DFT results

compound; space group; functional; calculated Eg [eV]; measured
AtBr; Cmc21; HSE; 1.52; -
Hf2TiNb3O9N3; P2_1; HSE; 3.66; -
HgCd2BeTe4; Pmn21; r2SCAN+rVV10; 1.19; -
CaGeSi4; P-3m1; GGA-PBEsol; 0.00; -
TiNb2O3; P4/mmm; HSE; 0.00; -
LiLaSn; F-43m; r²SCAN; 0.00; -
LiSr4; I4/mmm; r²SCAN; 0.00; -
NaGaTe2; I4/mcm; r2SCAN+rVV10; 0.48; -
Cd4N2Se; I-4; HSE; 0.68; -
Sc4Sb3Se; Cmmm; r²SCAN; 0.00; -
AgI; Fm-3m; HSE; 1.87; AgI (phase not stated): band gap = 2.8 eV (298 K)
CdTe; -; G0W0 with spin-orbit coupling; 1.65; band gap = 1.5 eV (sphalerite, at Γ)
ordered Mg0.9375Cd0.0625Te2; R-3; HSEsol; 1.69; -
Ag2Hg; Immm; r2SCAN+rVV10; 0.00; -
K7Ba5Cu7O12; Cm; r2SCAN+U; 2.28; -
Pd2SiSe4; I4_1/amd; r2SCAN+rVV10; 0.00; -
Sb8O8BrCl3F4; P1; HSE; 3.96; -
Sr2AgCu2V3O12; I4_1/a; r2SCAN+U; 1.47; -
BiSbAs2; Pm; r2SCAN+rVV10; 0.00; -
ordered Zr0.5Ti0.5RuRhAl; R-3m; HSE; 0.00; -
L12 TiAl3; -; GGA-PBEsol; 0.00; TiAl3 (phase not stated): band gap = 0 eV (metallic, no gap)
Sc2Sb3Te; P4mm; r²SCAN; 0.00; -
CsRhTe2; P6_3/mmc; r2SCAN+rVV10; 0.82; -
K3(O2)I; P4/mmm; HSE; 2.82; -